Calculated properties

Stillinger-Weber (force field) run on Cd2HgSeTe2 (space group P3m1) finished: volume = 31.8 Å³/atom